compound	symmetry	theory	cell length a [angstrom]	unit-cell edge length c [angstrom]
ordered In0.5Ga0.5P0.5As0.5	P3m1	PBEsol	4.064	13.44